(0 1 0)-oriented TiLu$_{2}$MgO$_{6}$ surface (P2$_{1}$/c, no. 14), 8.3 Å film; SOGGA; electron affinity 2.73 eV
(0 1 0)-oriented AlInPSb surface (Cc, no. 9), 8.5 Å film; PBEsol+D3(BJ); electron affinity 3.85 eV